At the PBEsol level, WPtAg (P4/nmm) (ε$_{biax}$ = +2.4% in the (001) plane, all other strains zero) shows a density of states within about 0.2 eV of the Fermi energy of 0.409 states/eV per atom, a strain energy E$_{s}$ of 27.80 meV atom⁻¹ and a mean in-plane stress σ$_{∥}$ (positive = tensile) of 11.02 GPa.

According to SOGGA11, BaAu$_{3}$ (R$\bar{3}$m) has a V/N of 27.5 Å3/atom.

At the r²SCAN level, Mg$_{2}$Cd$_{2}$HgS$_{5}$ (Imm2) shows a theoretical density of 4.324 g/cm³, a mean nearest-neighbour distance of 2.479 Å, an a-axis lattice constant of 4.114 Å, a b-axis lattice constant of 20.54 Å, a length of lattice vector c of 5.765 Å and a ⟨d⟩ from the S site to its 4 NNs of 2.512 Å.

According to optB88-vdW, MgTa2Ti (P4/mmm) has a ΔH$_{f}$ of 0.17 eV per atom.

At the LDA (VWN) level, Y$_{2}$TiIn$_{2}$ (Immm) (at the lattice parameters of Y$_{2}$ScIn$_{2}$) shows a density of states within about 0.2 eV of the Fermi energy of 1.228 states/eV per atom, a spin polarization near E$_{F}$ of 16.11 % and a largest local spin magnetic moment μ$_{spin}$ of 0.886 μB.

According to PET-OMAD-S (machine-learned potential), MgCd$_{3}$Te$_{4}$ (I$\bar{4}$2m) has a Hill-averaged shear modulus G$_{H}$ of 12.01 GPa, a Young's modulus E in the Hill approximation of 32.62 GPa, a C$_{11}$ of 47.74 GPa, a C$_{12}$ of 33.61 GPa, a C$_{13}$ of 33.62 GPa and a C$_{33}$ of 47.75 GPa.

According to HISS, MnNi5 (Cmmm) (on the lattice of TaNi5) has a net magnetization of 1.32 μB/atom.

At the PBEsol on HSE06 bands + SOC level, In$_{2}$SSe$_{2}$ (Cm) shows a directionally averaged electron mobility at 300 K of 291.8 cm²/Vs.